First-principles data

With r2SCAN+rVV10, we obtain for the reaction H2S(g) → SH* + H* (dissociative adsorption) at facing atoms of two dimer rows (bare Si and bare Si) on clean (001) surface of silicon with 2×1 periodicity (2.36 nm² surface cell) (remark: a state with two lone dangling bonds may have a lower, spin-polarized form) a S–Si distance for the bond formed in the reaction, in the product of 2.15 Å and a H–Si distance for the bond formed in the reaction, in the product of 1.49 Å.